crystal; symmetry; case; theory; remark; surface energy σ [J/m2]
rhombohedral Sc3IrO; R-3c, no. 167; (10-10)-oriented surface, slab thickness = 5.3 Å; SevenNet-0 (machine-learned potential); -; 0.96
cubic SrCaGe; F-43m, no. 216; (110)-oriented surface, slab thickness = 7.8 Å; PET-OMat-S+D3(BJ) (machine-learned potential); -; 0.73
Bi3AsS3; P21/m; (010) surface, 4.1 Å film; HISS; doubtful: it includes the strain energy of another functional's geometry; 0.20
orthorhombic Sr3In2P4; Pnnm, no. 58; (001)-oriented surface, slab thickness = 4.3 Å; SevenNet-l3i5 (machine-learned potential); -; 0.69
cubic ZrIrNiAl; F-43m, no. 216; (110)-oriented surface, slab thickness = 8.8 Å; BEEF-vdW; doubtful: it includes the strain energy of another functional's geometry; 1.68
tetragonal Rh5NiAl4; P4/mmm, no. 123; (110)-oriented surface, slab thickness = 4.2 Å; HSE; doubtful: it includes the strain energy of another functional's geometry; 2.16
CaAg4Zn2; I4/mmm; (101) surface, 12.5 Å film; HSE; doubtful: it includes the strain energy of another functional's geometry; 0.88
Ta2Pt4Ni3; C2/m; (001) surface, 15.1 Å film; EAM (force field); -; 2.11
tetragonal V2Sn; I4/mmm, no. 139; (100)-oriented surface, slab thickness = 6.5 Å; r²SCAN; -; 2.04
orthorhombic SrBiAs; Cmcm, no. 63; (001)-oriented surface, slab thickness = 10.8 Å; r²SCAN; -; 0.46
hexagonal Sc3Pt2Ag3; P-62m, no. 189; (10-10)-oriented surface, slab thickness = 6.3 Å; SevenNet-l3i5 (machine-learned potential); -; 1.39
Hf2NbAl; Cmcm; (010) surface, 14.8 Å film; TM; doubtful: it includes the strain energy of another functional's geometry; 2.44
HfTiSi; Pnma; (010) surface, 7.3 Å film; r²SCAN+SOC; doubtful: it includes the strain energy of another functional's geometry; 2.30
tetragonal barium chromate; I4_1/amd, no. 141; (100)-oriented surface, slab thickness = 11.7 Å; r²SCAN; -; 0.26
orthorhombic Na3BrI2; Immm, no. 71; (010)-oriented surface, slab thickness = 9.4 Å; HSE; -; 0.10
orthorhombic Ca2PtAu; Amm2, no. 38; (010)-oriented surface, slab thickness = 7.8 Å; HSE12s; doubtful: it includes the strain energy of another functional's geometry; 0.86